DFT results

When Si(001) covered by TiSi, with segregated Sb is calculated with r²SCAN with HSE06 band edges (remark: this method failed its lab check), the n-SBH is 0.33 eV and the p-SBH is 0.79 eV.
We ran r²SCAN+rVV10 with HSE06 band edges on the cubic FeRh(100)/tetragonal CaO2(001) interface (remark: this method failed a lab check: a barrier's change between two metals on one substrate) and found that its n-SBH is 3.99 eV and its p-SBH is 1.12 eV.
We ran r²SCAN+rVV10 with HSE06 band edges on the cubic TaN(100)/tetragonal CuAlSe2(110) interface (remark: this method failed a lab check: a barrier's change between two metals on one substrate) and found that its n-SBH is 0.94 eV and its p-SBH is 1.37 eV.
When Pt3Sn on Ge(111) is calculated with r²SCAN with HSE06 band edges (remark: this method failed its lab check), the n-SBH is 0.79 eV and the p-SBH is -0.14 eV.
We ran r²SCAN with HSE06 band edges on AlGaN2(10-10) covered by Nb (remark: this method failed its lab check) and found that its n-SBH is 1.69 eV and its p-SBH is 2.49 eV.
When ML α-In2Se3 (octahedral In down) contacted by Sb(0001) is calculated with r²SCAN+rVV10 with HSE06 band edges (remark: this method failed a lab check: a barrier's change between two contacts, against spectra), the n-SBH is -0.432 eV and the p-SBH is 1.969 eV.
We ran r²SCAN+rVV10 with HSE06 band edges on AlN(11−20) (wurtzite structure) with a Li(110) overlayer and found that its n-SBH is 2.37 eV.
When InP(110) covered by Na is calculated with r²SCAN with HSE06 band edges (remark: this method failed a lab check: a barrier's change between two contacts on one III–V crystal; this method failed a lab check: a barrier's change between two nitrides or other such compounds on Si or Ge), the n-SBH is -0.04 eV and the p-SBH is 1.38 eV.